DFT results

cubic rhodium aluminide in Pm$\bar{3}$m, cubic, random substitution of aluminum by rhodium, 12% of Al sites, equivalent to 6.1 per 100 total lattice sites by DFT (PBEsol) => volumetric mass density 8.71 g cm⁻³, ΔV/V$_0$ vs. the defect-free crystal with equal site count (uncertainty ≥ 0.5 percentage points) 1.2 %
single Mo adatom on Ta(110) with Cu in a quarter of its top layer by r²SCAN+rVV10 (remark: the added element's arrangement is assumed) => minimum adatom–Ta distance at the TS of the lowest-barrier hop 2.40 Å, height above the topmost atom of the clean surface at the saddle point of the lowest-barrier hop 1.79 Å, q$_{Bader}$ at the saddle point of the easiest hop -0.34 e, absolute Hirshfeld spin moment of the adatom at the saddle point of the easiest hop 1.25 μ_B
the reaction Ru(C6H6)(tmm)(g) + 11/2 O2(g) → Ru(s) + C6H6(g) + 4 CO2(g) + 3 H2O(g), tmm: trimethylenemethane by ωB97M(2) with measured sublimation enthalpies (remark: the same calculation in ωB97M-V missed its lab check) => 298 K reaction enthalpy -25.12 eV
bulk Ga2O3 in C2/m, etch reaction 1/2 Ga2O3(s) + 3 Hacnac(g) → Ga(acnac)3(g) + 1.5 H2O(g) (acnac = 4-iminopent-2-en-2-olate) by RPBE//r²SCAN+rVV10 (remark: only r2SCAN+rVV10 has a lab check's verdict) => energy of the overall reaction per atom removed 0.38 eV
amorphous HfO$_2$ film surface with an areal OH density of 6.7/nm², reaction Hf(NMe2)4 → HfC8H24N4(H)* (in which the surface's O-H bond parts, with what it took from the surface in brackets; Hf(NMe2)4 = tetrakis(dimethylamido)hafnium) at a full inhibitor layer of pivalic acid (bound by tBuCOOH + OH* → C5H9O2* + H2O; 3.3 per nm²), less one molecule per cell,, in-plane cell area 1.19 nm² by optB88-vdW//r²SCAN+rVV10 (remark: not checked against measurements; an unconfirmed saddle; one patch of a glass that a learned potential made) => apparent activation energy relative to the separated reactants -0.61 eV, reaction barrier from the adsorbed state 0.75 eV, shift of the transition-state energy by the inhibitor, inhibited less uninhibited surface, each at its best site 1.67 eV
gas-phase reaction Ti(N(CH3)2)4 + Si(OH)(NH2)3 → Ti(OSi(NH2)3)(N(CH3)2)3 + HN(CH3)2, second reactant: a molecular model of a silanol on nitride; surface modeled: silicon nitride by ωB97M-V//ωB97X-D3(BJ) => Eckart-barrier tunneling enhancement factor at the highest saddle point at 100 °C 1, Eckart-barrier tunneling enhancement factor at the highest saddle point at 200 °C 1, Eckart-barrier tunneling enhancement factor at the highest saddle point at 300 °C 1, Eckart-barrier tunneling enhancement factor at the highest saddle point at 400 °C 1
a free-standing (110) film of 8 cation layers cut from polar orthorhombic (Pca21) Hf0.5Zr0.5O2, polar axis c, Hf and Zr in alternate planes, at +1.5% biaxial strain, bare by HSE06 on r²SCAN+rVV10 geometries (remark: not checked against measurements; the k-mesh can miss a band edge) => electron affinity measured from the bulk E$_C$ to the mean of the two surface vacuum levels 1.16 eV
gaseous Ga(vinyl), name: vinylgallium by binary-encounter-Bethe (BEB) theory on Hartree-Fock orbitals with an ωB97M-V threshold (remark: not checked against measurements) => total electron-impact ionization cross section at 70 eV 8.55 Å², total electron-impact ionization cross section at 100 eV 8.15 Å², total electron-impact ionization cross section at 200 eV 6.42 Å², total electron-impact ionization cross section at 500 eV 3.88 Å², total electron-impact ionization cross section at 1000 eV 2.42 Å²
Hf$_{0.5}$Zr$_{0.5}$O$_2$ (polar orthorhombic Pca2₁) doped with Ga on 18.8% of the cation sublattice and charge-balanced by vacancies on 4.69% of O sites, zero external stress, one Hf$_{13}$Zr$_{13}$Ga$_6$O$_{61}$ SQS supercell, one domain, index 1 for the long axis and 3 for the polar axis, pointing along P relative to fluorite by DFT (PBEsol) (remark: not checked against measurements) => stiffness tensor element c$_{11}$ 276 GPa, stiffness tensor element c$_{22}$ 322 GPa, stiffness tensor element c$_{33}$ 313 GPa, stiffness tensor element c$_{23}$ 110 GPa, stiffness tensor element c$_{13}$ 88 GPa, stiffness tensor element c$_{12}$ 118 GPa
L21 Pd$_2$HfAl by r²SCAN with spin–orbit coupling (remark: not checked against measurements; the lattice has imaginary phonons at 295 K in one or more functionals) => G/A (ballistic) across (001) 0.571 ×10¹⁵ S/m², G/A (ballistic) across (110) 0.648 ×10¹⁵ S/m², G/A (ballistic) across (111) 0.696 ×10¹⁵ S/m², mean ballistic G/A, averaged over all planes 0.647 ×10¹⁵ S/m²
first transition state in the aqueous cleavage of the Si-O bond of SiF3-OPO(OH)2 (a cluster model of phosphosilicate glass) by acid hydrolysis with H3O⁺, 3 further explicit waters, etchant at 1 mol/L, associative path; at this point: Si-O forms by ωB97M-V/SMD//B3LYP-D4 => Si-O Wiberg bond order (bond to the leaving group) 0.69, IAO charge on the central Si atom 2.09 e, leaving O atom charge (IAO) -0.97 e, Wiberg index for the partially formed Si-O bond 0.23
the gas-phase dissociative ionization e⁻ + SiF3(acac) → SiF3⁺ + acac + 2 e⁻, acac: acetylacetonato by ωB97M-V//ωB97X-D3(BJ) (remark: not checked against measurements) => thermochemical reaction threshold ΔE(0 K) 13.84 eV
zinc-blende Si$_{0.5}$Ge$_{0.5}$, B–vacancy complex (BSi–VSi), an ordered alloy, charge -1, Cs symmetry, local vibrational mode: the highest of 3, mainly a stretch of Ge-B by PBEsol at r²SCAN's lattice (remark: another spin is lower in r2SCAN) => harmonic frequency calculated in the 64-atom host supercell with one k-point 558 cm^-1
Pt on Mo's site in free-standing monolayer 2H-MoSe2 by dielectric-dependent range-separated hybrid r²SCAN (remark: such values missed their lab check) => (0/1-) charge transition level above the VBM 1.62 eV, (0/1-) charge transition level below the CBM 0.81 eV, vacuum-referenced (0/-1) charge transition level -4.36 eV
substitutional La_Hf defect at the (010) 180° domain wall of Pca2_1 Hf$_{0.5}$Zr$_{0.5}$O$_2$, domains sharing one tetragonal pattern with their polar layers in register, cation types alternating plane by plane along c, charge -1, defect site (0, 0, 0) of the paraelectric parent cell, wall coverage of one defect per 53 Å² by HSE06 on r²SCAN+rVV10 geometries (remark: not checked against measurements; uncorrected for its images' field, which can attract the wall) => abs(E$_{domain}$ 1 − E$_{domain}$ 2) of the defect 0.001 eV
gas-phase reaction RhCp(CO)(SMe2) → RhCp(CO) + Me2S by ωB97M-V//PBE0-D3(BJ) (remark: not checked against measurements; a ground state's spin is unsure) => bond dissociation enthalpy at 298 K 163.9 kJ/mol, ΔG (298 K, 1 bar) 110 kJ/mol, ΔG (500 K, 1 bar) 73 kJ/mol, ΔG (700 K, 1 bar) 35 kJ/mol
HfI4 adsorbed on amorphous Si3N4 with 4.3 NH2 and 4.3 NH per nm², coverage 0.86 per nm², reacted: split into HfI3 (on N) and I (on Si), 1 Hf-I bond opened by HSE06-D3//r²SCAN+rVV10 (remark: not checked against measurements; one small patch, and a learned potential made the glass; the surface is metastable, as it has a lower form; other products may be lower) => ΔE$_{ads}$, reactive, from the gas phase (exothermic < 0) -2.78 eV
an isolated pair of neutral V and Pb atoms, lowest electronic state found, head-on collision, by centre-of-mass energy by scalar-relativistic PBE0 (remark: not checked against measurements; lacks spin-orbit coupling, which matters here) => turning-point distance for a collision energy of 1 eV 2.083 Å, turning-point distance for a collision energy of 3 eV 1.940 Å, turning-point distance for a collision energy of 10 eV 1.714 Å, turning-point distance for a collision energy of 30 eV 1.456 Å, turning-point distance for a collision energy of 100 eV 1.160 Å
TiO$_2$ in the rutile structure with Al on 4 of the Ti sites and vacancies on 2 of the O sites in 12 formula units, lowest arrangement found, stress-free, space group Pmma, the ideal rutile cell's axes a ≤ b by DFT (PBEsol) (remark: the same calculation in r2SCAN+rVV10 missed its lab check; undoped rutile TiO2 comes out much too soft) => soft-mode frequency along the a axis 129 cm^-1, soft-mode frequency (E ∥ b) 129 cm^-1, soft-mode frequency ω$_s$ in the c direction 168 cm^-1, soft-mode fraction of the ionic dielectric constant along a 0.11, soft-mode fraction of the ionic dielectric tensor component ε$_{ion}$,bb 0.11, soft-mode dielectric strength normalised to the sum over all polar phonons (E ∥ c) 0.36
O atom elimination from MoOF$_4$ upon gas-phase electron capture to leave the MoF$_4$⁻ anion by ωB97M-V//ωB97X-D3(BJ) (remark: not checked against measurements; unsure, as CCSD(T) disagrees) => thermochemical reaction threshold ΔE(0 K) 3.12 eV
α-Al2O3 in R-3c, N on O's site, charge -1, atom: Al with 1 N at 1.82 Å and 5 O at 1.88 to 2.03 Å, 1.8 Å from the defect by r²SCAN ΔSCF (remark: such values missed their lab check, which had only other elements) => change in aluminum 2p binding energy from its perfect-crystal value -1.18 eV, initial-state component of the aluminum 2p XPS chemical shift, referenced to the defect-free host -1.08 eV, final-state contribution to the Al 2p core-level shift relative to the perfect crystal -0.10 eV
gas-phase negative ion formation via e⁻ + SF$_5$Cl → SF$_5$ + Cl⁻ by ωB97M-V//ωB97X-D3(BJ) (remark: not checked against measurements) => thermochemical reaction threshold ΔE(0 K) -1.08 eV
Cu adatom on Al-terminated θ-CuAl2(211), ideal bulk truncation, energetically most favorable termination by DFT (r2SCAN) (remark: not checked against measurements; this ideal face wouldn't be stable in equilibrium) => E$_f$^eff at 300 °C (relative to stoichiometric bulk) 0.13 eV
gaseous Si(NEtMe)(OMe)3⁺, doublet, cation of: (ethylmethylamino)trimethoxysilane by ωB97X-D3(BJ) => ZPE correction 6.560 eV